DFT results

When SnSeO in P31 is calculated with PET-MAD-S 1.6 (machine-learned potential), the B_0 is 23 GPa.

We ran B3PW91 on Cd₂NaCsP₂ in P4mm (constrained to the CsNaMg₂P₂ lattice) and found that its computed band gap is 1.3 eV.